Calculated properties

I adsorbed on clean Rh(111), coverage 8.0 nm⁻², reaction I(g) → I(surface), A = 0.75 nm² per surface cell / RPBE//r2SCAN+rVV10 (remark: r2SCAN+rVV10 missed its lab check; r2SCAN+rVV10's magnetism here may be an artefact) / mean reaction energy (from zero up to this coverage): -1.72 eV